Computed values

When [Pt(C3H4N2)2(H2O)2]²⁺(aq) (square planar, singlet, ligand bound by 2 ring N, protonated at ring N ×2; ligand, in any protonation state: pyrazole) is calculated with ωB97M-V/SMD//B3LYP-D4 with no outer waters, the Wiberg bond order from Pt to the ligand's ring N is 0.51 and the Wiberg bond order from Pt to water is 0.30.